Simulation summary

Compound  Case  Theory  Remark  Ionization energy (IE) from the bulk VBM to the mean vacuum level of the two faces [eV]
a free-standing (010) film of 5 cation layers cut from monoclinic (P21/c) Hf0.5Zr0.5O2  Hf and Zr in alternate planes, bare  HSE06 on r2SCAN+rVV10 geometries  this method missed its lab check; the k-mesh can miss a band edge  8.89